Simulation summary

Task: estimate the r2SCAN meta-GGA result for ordered Hf0.5Zr0.5O2 [P21/c] (remark: doubtful: it includes the strain energy of another functional's geometry).
Answer: energy difference ΔE with respect to the Pc phase 29.98 meV/atom

Q: What does RPBE give for M-type TaLuO4 [C2/c]?
A: The energy difference ΔE with respect to the Pc phase is -27.14 meV/atom.